titanium iridium germanide TiIrGe (space group P6<sub>3</sub>/mmc, no. 194), substitutional tantalum on the titanium site, site fraction 1/12; r2SCAN+rVV10; ΔE<sub>sub</sub>: 0.93 eV
La7Bi3N2 (space group I4/mmm), Fe substituting for Bi (9-fold site), 1 in 6; r²SCAN; ΔE<sub>sub</sub>: 4.10 eV
W-Pt-In compound WPt<sub>6</sub>In (space group P4/mmm, no. 123), substitutional cadmium on the indium site, site fraction 1/4; GGA-PBEsol; ΔE<sub>sub</sub>: 0.15 eV
NaBaAgSnSe<sub>4</sub> (space group I-4, no. 82), substitutional calcium on the sodium site, site fraction 1/4; PBEsol+D3(BJ) (remark: doubtful: it includes the strain energy of another functional's geometry); ΔE<sub>sub</sub>: -0.64 eV
barium scandium oxide BaScO<sub>3</sub> (space group Pm-3m, no. 221), substitutional indium on the scandium site, site fraction 1/8; LDA (remark: doubtful: it includes the strain energy of another functional's geometry); ΔE<sub>sub</sub>: 5.58 eV
CN (space group Pnnm, no. 58), substitutional selenium on the nitrogen site, site fraction 1/32; GGA-PBEsol; ΔE<sub>sub</sub>: 8.88 eV
hcp Ni (space group P63/mmc), Pd substituting for Ni, 1 in 36; PET-OMat-S (machine-learned potential); ΔE<sub>sub</sub>: 0.25 eV
beta-Nb<sub>2</sub>C (space group P-31m, no. 162), substitutional silver on the niobium site, site fraction 1/18; GGA-PBEsol; ΔE<sub>sub</sub>: 3.34 eV